ordered Ga0.5Al0.5As0.25Sb0.75 (R3m, #160); DFT (PBEsol); ΘD (elastic) 284.0 K